Computed values

We ran r2SCAN on CuLiO₂ in C2/m and found that its highest infrared-active longitudinal optical mode frequency is 727 cm^-1.

We ran r2SCAN+rVV10 on gold cyanide in P6mm (evaluated at temperature T = 300 K) and found that its median phonon mean free path for heat conduction is 28 nm, its median group velocity of heat-carrying phonons is 6.9 km/s and its median heat-carrier lifetime is 3.4 ps.